First-principles data

compound; case; method; DOS near E_F (about ±0.2 eV) [states/eV per atom]; spin polarisation near the Fermi level [%]; maximum atom-resolved spin moment [Bohr magnetons]
NbTiO4; film, in (100) orientation,, thickness ≈ 13 Å, indexed as {110} in the underlying tetragonal cell, S substituted for the outermost O; PBEsol; 0.501; 12.18; 0.115